First-principles data

formula, case, functional, remark, ¹⁷O quadrupole coupling C_Q (eQV_zz/h) [MHz]
non-crystalline In–Ga–Zn oxide with [In]:[Ga]:[Zn] = 2:2:1, "O atom (bonded to 2 Ga and 1 Zn at 1.79 to 2.02 Å), undefected host, quenched structure no. 7", LAK on r²SCAN geometries, such values missed their lab check; a learned potential made the glass, 5.06
non-crystalline In–Ga–Zn oxide with [In]:[Ga]:[Zn] = 3:1:2, "O atom (bonded to 2 In and 2 Ga; to 3 In and 1 Ga without the defect; 2.94 Å from the defect) at interstitial H (charge -1; as a hydroxyl; nearest metals Zn at 2.2 Å, In at 2.4 Å, In at 2.6 Å, In at 2.7 Å and Ga at 3.0 Å)", LAK on r²SCAN geometries, "such values missed their lab check; a learned potential made the glass; metals trap two of the electrons, and in HSE06 such forms are almost never as stable as charge +1", 4.30
amorphous InGaZnO4 (cooled at 270 K/ps), "O atom (bonded to 1 In and 2 Ga; 2.64 Å from the defect) at an O vacancy (charge 0; the missing O was bonded to 2 In and 1 Ga; nearest metals Ga at 1.7 Å, In at 2.0 Å, In at 2.5 Å, Zn at 2.9 Å and In at 3.0 Å)", LAK on r²SCAN geometries, such values missed their lab check; a learned potential made the glass, 4.64
non-crystalline Ga-Zn oxide of metal composition Ga:Zn = 1:1, "O atom (bonded to 1 Ga and 2 Zn; 3.37 Å from the defect) at an O vacancy (charge 0; the missing O was bonded to 2 Ga and 2 Zn; nearest metals Ga at 1.4 Å, Ga at 1.6 Å, Zn at 2.3 Å, Zn at 2.8 Å and Zn at 2.9 Å)", HSE06 on r²SCAN geometries, such values missed their lab check; a learned potential made the glass, 4.13